First-principles data

According to r²SCAN-D4/SMD//B3LYP-D4 with no outer waters and a literature proton hydration energy, the aqueous half-reaction [Cu(C10H12N2O8)]²⁻ + H2O + e⁻ ⇌ [Cu(C10H12N2O8)(H2O)]³⁻ (ligand, in any protonation state: ethylenediaminetetraacetate) (remark: the same calculation in ωB97M-V/SMD missed its lab check; the method's mean absolute error on like measurements is 0.26 V) has a standard-state reduction potential referenced to SHE of -1.19 V.